First-principles data

## decomposition of adsorbed CHCHCH to adsorbed C2H2 and adsorbed CH on the Mo(110) surface
r²SCAN+rVV10//rev-vdW-DF2 results
remark: the same calculation in rev-vdW-DF2 missed its lab check
intrinsic activation energy of the surface step, from the adsorbed reactant: 0.15 eV

## reaction Mo(C6H6)2* → Mo(cyclo[CCHCHCHCHCH])(C6H6)* + H* on Mo/N-terminated β-Mo2N(001)
RPBE//rev-vdW-DF2 results
remark: the reactant is unbound in this method, so this means little
intrinsic activation energy of the surface step, from the adsorbed reactant: 0.35 eV

## dissociation of adsorbed CH3O into adsorbed HCHO and adsorbed H on the Si-terminated (021) surface of C49-TiSi2 (indexed with a < c < b)
RPBE//rev-vdW-DF2 results
intrinsic activation energy of the surface step, from the adsorbed reactant: 1.88 eV

## the reaction RuH(PF3)* → RuH* + PF3* on Ru(0001)
rev-vdW-DF2 results
remark: this method missed its lab check; a bond is so stretched that an adsorbate may be little more than its pieces; a ligand is bound by another atom than usual; the barrier may be far too high, as the path may not begin at the reactant's lowest pose; the path may not begin at the reactant's pose; the saddle is mainly another motion than the bond's breaking
intrinsic activation energy of the surface step, from the adsorbed reactant: 0.50 eV

## loss of one I atom from adsorbed Ti(NH2)I4 to the N/Ti-terminated TiN(100) surface, leaving Ti(NH2)I3* and I*
RPBE//rev-vdW-DF2 results
intrinsic activation energy of the surface step, from the adsorbed reactant: 0.24 eV

## decomposition of surface-bound CH3C(C)OH to surface-bound CH2C(C)OH and hydrogen adatom on Ir(211)
optB88-vdW//rev-vdW-DF2 results
remark: the same calculation in rev-vdW-DF2 missed its lab check
intrinsic activation energy of the surface step, from the adsorbed reactant: 0.80 eV

## decomposition of adsorbed CH3C(CH)N to adsorbed CH3CN and adsorbed CH on the W(110) surface
r²SCAN+rVV10//rev-vdW-DF2 results
remark: the same calculation in rev-vdW-DF2 missed its lab check
intrinsic activation energy of the surface step, from the adsorbed reactant: 0.55 eV

## surface reaction RhCl* → Rh* + Cl* on the Si-terminated MnP-type RhSi(011) surface (axes b < a < c)
r²SCAN+rVV10//rev-vdW-DF2 results
remark: the same calculation in rev-vdW-DF2 missed its lab check
intrinsic activation energy of the surface step, from the adsorbed reactant: 0.34 eV